Calculated properties

crystal, space group, case, functional, remark, result
Cs2H2Te, C2/c, "biaxial ε_∥ = -1%, (010) plane", r2SCAN+rVV10, doubtful, hole effective mass (harmonic mean over directions) 2.076 m0
MgV2ZrO6, R3, spins alternating (0001) planes, HSE06, -, total magnetic moment per atom 0.00 Bohr magnetons per atom